Simulation summary

a mean-field microkinetic model on r2SCAN+rVV10//rev-vdW-DF2 (worse than guessing on published processes) predicts that thermal ALD of Rh on Rh(111) from Rh(acac)(CO)2, then Si2H6 (doses: 10 Pa for 2 s then 100 Pa for 10 s, with 5 s purges, acac: acetylacetonate) (remark: this model missed its lab check; the model has no sink for the precursor's carbon, so any that stays limits growth; saturation is unsure, as dense layers rebuild the surface; the slab's lower magnetic state isn't used; no growth of Rh, with solid Si favoured; that may be false, as this functional puts deposition too far uphill) has a net Rh growth per cycle (100 °C) of 0.00 atoms/nm² and a net Rh growth per cycle (200 °C) of 0.00 atoms/nm².